orthorhombic discandium trisulfide (Fddd, #70), indium dopant on a scandium site (site 2 of 2), substituted fraction x = 1/16 / rev-vdW-DF2 (remark: doubtful: it includes the strain energy of another functional's geometry) / substitutional energy: 4.08 eV
tetragonal Cu₂Ag₃ (P4/mmm, #123), palladium dopant on a silver site (next to 12 Ag), substituted fraction x = 1/24 / r2SCAN+rVV10 / substitutional energy: -0.31 eV
triclinic Al₂Fe₃Si₃ (P-1, #2), germanium dopant on a silicon site (6-fold site), substituted fraction x = 1/12 / r²SCAN / substitutional energy: 0.63 eV
NiBiF5 (C2/c), O substituting for F (site 1 of 3), 1 in 20 / PBEsol (remark: not the ground state) / substitutional energy: 1.86 eV
tetragonal Cu₂BeSiTe₄ (I-42m, #121), manganese dopant on a copper site, substituted fraction x = 1/8 / PET-OMat-S+D3(BJ) (machine-learned potential) / substitutional energy: 0.52 eV
antiperovskite ZnNi₃C, gallium dopant on a zinc site, substituted fraction x = 1/8 / r2SCAN+SOC / substitutional energy: -0.30 eV
gamma′-Ni3Al (Pm-3m), Au substituting for Ni, 1 in 24 / PBEsol / substitutional energy: 0.39 eV
orthorhombic Al₃NP₂ (Imm2, #44), oxygen dopant on a nitrogen site, substituted fraction x = 1/9 / OFR2 (remark: doubtful: it includes the strain energy of another functional's geometry) / substitutional energy: -1.55 eV